rev-vdW-DF2 predicts that the band of the C-C stretch of CH3 bonded to C (mixed with the N-C stretch of CH2 bonded to C and N; the lower in wavenumber of 2 such; 2 modes per cell) at the reacting site after the step O-H* + O-Hf(NEtMe)3* → (O)2Hf(NEtMe)2* + HNEtMe (earlier: Hf(NEtMe)4 binds at O-H and loses NEtMe as HNEtMe) on amorphous SiO2 with 4.1 OH/nm² (A_cell = 1.5 nm²) (remark: not checked against measurements; one small patch, and a learned potential made the glass; the product may have lower forms) has a surface-normal component of the infrared intensity per cell of 40 km/mol.